DFT results

Na$_{2}$AgAsS$_{4}$ (No. 31) was studied in mTASK (remark: doubtful), where its extinction coefficient at 589 nm equals 0.000.